Computed values

## Pb2CGe (space group R3m), (11-20) surface, 4.0 Å film
PET-OMat-S (machine-learned potential) results
E_surf: 0.38 J/m^2

## Sn2GePb(11-20) surface (space group P3m1), 4.5 Å thick film
LDA results
remark: doubtful: it includes the strain energy of another functional's geometry
E_surf: 0.57 J/m^2

## cadmium monoantimonide(0 0 1) surface (space group Pbca), 12.8 Å thick film
revPBE results
remark: doubtful: it includes the strain energy of another functional's geometry
E_surf: 0.18 J/m^2

## CuIrBeLi(1 1 0) surface (space group F-43m), 9.8 Å thick film
PBEsol results
E_surf: 1.55 J/m^2